cubic Ni (nickel) (#225), nitrogen diffusing interstitially, FM
functional: RPBE + harmonic transition-state theory
remark: this method missed its lab check on diffusivities
log10 diffusivity (m²/s, T = 100 °C): -23.1
log10 diffusivity (m²/s, T = 400 °C): -15.6
log10 diffusivity (m²/s, T = 800 °C): -12.1
diffusion Ea (local Arrhenius slope, 400 °C): 1.25 eV
log₁₀[D₀/(m² s⁻¹)] at 400 °C: -6.2

orthorhombic TiSi (titanium monosilicide) (#62), boron diffusing interstitially, along [001], the slowest diffusion direction
functional: RPBE + harmonic transition-state theory on rescaled r2SCAN geometries and vibrations
remark: not checked against measurements; most of the impurity would be trapped at vacancies, so a measured diffusivity would be lower
log10 diffusivity (m²/s, T = 100 °C): -31.7
log10 diffusivity (m²/s, T = 400 °C): -20.2
log10 diffusivity (m²/s, T = 800 °C): -14.9
diffusion Ea (local Arrhenius slope, 400 °C): 1.91 eV
log₁₀[D₀/(m² s⁻¹)] at 400 °C: -5.9